DFT results

We ran r2SCAN+rVV10 on a (100)-oriented surface of NiZrGeAs (space group P4/nmm) (5.6-Å-thick slab) and found that its average DOS within approximately ±0.2 eV of the Fermi level is 0.846 states/eV per atom.
When a neutral vacancy on the Au sublattice (next to 6 In and 3 Sc) in ScAuIn (space group P-62m) (supercell size: 27 atoms) is calculated with r2SCAN+SOC, the average DOS within approximately ±0.4 eV of the Fermi level is 0.397 states/eV per atom.
When ordered Hf0.4Zr0.6C (space group C2/m) is calculated with DFT-PBEsol, the volume is 13 Å³ per atom.
We ran vdW-DF-C09 on a (11-20)-oriented surface of Co3Ni (space group R-3m) (4.9-Å-thick slab) (remark: doubtful: it includes the strain energy of another functional's geometry) and found that its E_surf is 3.3 J/m^2.
We ran DFT-HSE06 on a neutral vacancy on the Ge sublattice (site 3 of 13) in SnGe13 (space group Cm) (42-atom simulation cell, Ge-rich chemical potentials) (remark: doubtful: it includes the strain energy of another functional's geometry) and found that its formation energy E_f is 2.7 eV.
When Se substituting for O in MgHOF (space group Pnma) (substitution level 1/8) is calculated with r2SCAN0, the calculated max. energy gap near EF is 5.578 eV and the calculated occupied-unoccupied gap is 5.578 eV.
We ran HSEsol on a (110)-oriented surface of ordered InGa0.5Al0.5Se3 (space group C2/c) (8.7-Å-thick slab) (remark: doubtful: it includes the strain energy of another functional's geometry) and found that its E_surf is 0.4 J/m^2.
When Te substituting for Ca in CaF2 (space group Fm-3m) (substitution level 1/8) is calculated with DFT-HSE06, the ΔE_sub is 10.1 eV.
When Cs2AgPbBr5Cl (space group I4mm) is calculated with DFT-r2SCAN, the calculated band-gap energy is 0.0 eV.
We ran SCAN+rVV10 on Pb2Mg2As2O8ClF (space group C2) (remark: doubtful: it includes the strain energy of another functional's geometry) and found that its E_f is -1.9 eV per atom.
We ran Stillinger-Weber (force field) on ordered Zn0.375Hg0.625Se0.5Te0.5 (space group Cm) and found that its GH is 19.41 GPa, its E_VRH is 51.94 GPa, its largest normal-mode wavenumber at the simulation cell's Brillouin-zone center is 295.9 cm^-1, its ΔH_mix relative to Zn2SeTe (P3m1) and Hg2SeTe (P3m1) is 11.36 meV per atom, its νH is 0.338 and its polycrystalline longitudinal elastic wave velocity vl is 3.288 km/s.
We ran DFT-HSE06 on Ni3Pd3AgBi (space group Amm2) (remark: doubtful) and found that its E_f is -0.2 eV per atom.
When Sc substituting for Y in Y2LuAlO6 (space group R-3) (1 in 8) is calculated with DFT-HSE06, the lattice parameter along the a axis is 5.584 Å, the c is 13.39 Å, the ⟨d⟩ from the doped site to its 6 NNs is 2.168 Å and the ΔV/V (per-atom volumes) is -0.737 %.
When Pb substituting for In (next to 4 P) in In4P3As (space group I212121) (12.5% Pb) is calculated with DFT-r2SCAN, the lattice parameter along the a axis is 6.014 Å, the lattice parameter b is 6.015 Å, the c is 24.06 Å, the ⟨d⟩ from the doped site to its 4 NNs is 2.731 Å and the ΔV/V (per-atom volumes) is 2.976 %.
When W2Mo2CrC5 (space group Amm2) is calculated with HSE03, the average DOS within approximately ±0.4 eV of the Fermi level is 0.168 states/eV per atom.
We ran SOGGA on a (11-20)-oriented surface of YZrP2 (space group R-3m) (13.3-Å-thick slab) (remark: doubtful: it includes the strain energy of another functional's geometry) and found that its E_surf is 1.7 J/m^2.